{"formula": "Ag2AlGaS4", "sg": "C2", "xc": "rMS-RPBEl", "remark": "doubtful: it includes the strain energy of another functional's geometry", "energy of mixing from AgGaS2 and AgAlS2 in the I-42d structure [meV/atom]": 1.534}